tetragonal EuYbHg$_2$Bi$_4$ [I4mm, no. 107] / r2SCAN+rVV10 / ΔH$_f$ -0.52 eV per atom
trigonal Ac$_3$ScRh$_2$O$_9$ [P$\bar{3}$m1, no. 164] / r2SCAN / effective mass of electrons 0.67 m_e
monoclinic Ba$_8$ZnIn$_2$ [C2/m, no. 12] / r2SCAN / 11 component of the elastic stiffness tensor in Voigt notation 23.3 GPa / 12 component of the elastic stiffness tensor in Voigt notation 9.8 GPa / 13 component of the elastic stiffness tensor in Voigt notation 6.9 GPa / 22 component of the elastic stiffness tensor in Voigt notation 30.0 GPa / 23 component of the elastic stiffness tensor in Voigt notation 7.9 GPa / 33 component of the elastic stiffness tensor in Voigt notation 23.6 GPa
orthorhombic Ca$_2$Fe$_2$O$_5$ [Pbam, no. 55] / r2SCAN+U / effective mass of electrons 1.70 m_e